Simulation summary

formula & space group & case & method & remark & result \\
\hline
arsenopyrite-type FeAsSe & - & - & r²SCAN+rVV10 & - & atomic volume 15.5 Å³/atom \\
InSnI3 & C2/m & (110) surface, 17.2 Å film & HSE06 & - & calculated direct gap E$_g$,dir 2.309 eV \\
Ti$_2$Ir$_2$SiGe & P-6m2, hexagonal & - & PET-MAD-S 1.6 (machine-learned potential) & - & bulk modulus K 169 GPa \\
Sr3Rh2Zn & R-3c & - & optB88-vdW & doubtful: the average over energy may be far from the value at the Fermi level itself, and can even change the other way & average DOS within approximately ±0.4 eV of the Fermi level 0.515 states/eV per atom \\
MgInVCl$_6$ (magnesium indium vanadium chloride) & P312, trigonal & neutral vacancy on the chlorine sublattice, calculated in a cell of 27 atoms & HSE06 & - & average DOS within approximately ±0.4 eV of the Fermi level 0.117 states/eV per atom; spin polarisation near the Fermi level 100 %; net spin magnetisation per cell 7 μB; max. atomic spin moment m$_s$ 2.485 μB \\
Nb-Mo-Cu-Al compound NbMoCu$_2$Al$_8$ & P312, trigonal & neutral vacancy on the aluminum sublattice (next to 6 Al, 3 Cu and 3 Nb), calculated in a cell of 36 atoms & PBEsol & - & average DOS within approximately ±0.4 eV of the Fermi level 0.521 states/eV per atom \\
Fe-Pt-Ni compound Fe$_2$Pt$_3$Ni$_3$ & Pmmm, orthorhombic & neutral platinum-on-iron antisite, supercell size: 32 atoms, reference: pure elements & SOGGA & doubtful: it includes the strain energy of another functional's geometry & ΔE$_f$ 0.27 eV \\
rhombohedral CaHgI₂ & No. 166 & (112̄0) facet, 11.0 Å slab & PBEsol & - & electron affinity 2.54 eV \\
Pd3Ni2 & C2/c & (110) surface, 8.2 Å film & PBEsol & - & net magnetization 0.53 Bohr magnetons per atom \\
LiO$_2$Cl & P4$_2$/ncm, tetragonal & atomically thin sheet, 1-layer slab & MVS & - & VBM depth below vacuum 5.39 eV \\
Ca-Al compound CaAl$_4$ & I4/mmm, tetragonal & cadmium at the calcium position, on 1 of 9 sublattice sites & PET-OMat-S (machine-learned potential) & - & substitution energy E$_{sub}$ 1.96 eV \\
KBO2 & R-3c & neutral O vacancy (6-fold site), 48-atom cell, from the pure elements & PBEsol & - & ΔE$_f$ 6.32 eV \\